crystal, space group, system, functional, remark, result
HfTaSi (hafnium tantalum silicide), P4/nmm, "(100)-oriented surface, d_slab = 7.6 Å", SCAN+rVV10, -, DOS within ~0.2 eV of EF 0.973 states/eV per atom
Ga4AlIn5P4Sb6, Cm, -, PET-OMat-S (machine-learned potential), -, incompressibility 48 GPa
Rb5CoTeO2, P4/mmm, "barium substituting for rubidium (10-fold site), 1 in every 20 substituted", GGA-PBEsol, "doubtful: the moment doesn't fit the electron count, so bands are partly filled on this k-mesh", computed largest gap near EF 0.421 eV; computed E_gap (HOMO-LUMO) 0.000 eV
La2SeSTe4, -, "neutral Se vacancy in a sheet, 32-atom cell", GGA-PBEsol, -, DOS within ~0.4 eV of EF 0.243 states/eV per atom